Computed values

A C atom (in C8H8O2Ru; bonded to 2 H and 2 C; one of 2 alike) of the adsorbed product of the step Ru(chd)(CO)3 → Ru(chd)(CO)2* + CO (chd = 1,3-cyclohexadiene) on (101) surface of α-cristobalite SiO$_{2}$ with a single-silanol density of 4.9 nm⁻² (surface coverage 0.61 nm⁻²) was studied in HSE06 ΔSCF on r2SCAN+rVV10 geometries (remark: not checked against measurements; the product may have lower forms), where its core-level C 1s binding-energy shift (relative to C bonded to 2 H and 2 C in gaseous Ru(chd)(CO)3) equals -0.56 eV.
Within RPBE ΔSCF on r2SCAN+rVV10 geometries, a C atom (in C10H9Ru; bonded to H, 2 C and Ru; one of 7 alike) of reacted RuCp2 (split into C10H9Ru (on Ru) and H (on Ru)) on clean (0001) surface of ruthenium (surface coverage 0.99 nm⁻²) (remark: not checked against measurements; other products may be lower) is found to have an E$_{B}$(C 1s) + Φ(adsorbate-free surface) − E$_{B}$(C 1s, C bonded to H, 2 C and Ru in RuCp2 gas) of -0.84 eV.
A C atom (bonded to 3 H and Si; C-Si 1.85 Å; one of 2 alike) of intact adsorbed SiMe3(OMe) on bare α-Al2O3(0001) (coverage 0.73 per nm²) was studied in r2SCAN ΔSCF on r2SCAN+rVV10 geometries (remark: not checked against measurements; at best metastable, as a reacted form is lower), where its core-level C 1s binding-energy shift (relative to C bonded to 3 H and Si in gaseous SiMe3(OMe)) equals -0.26 eV, its initial-state part of the C 1s shift (relative to C bonded to 3 H and Si in gaseous SiMe3(OMe)) equals 0.62 eV and its final-state (screening) part of the C 1s shift (relative to C bonded to 3 H and Si in gaseous SiMe3(OMe)) equals -0.88 eV.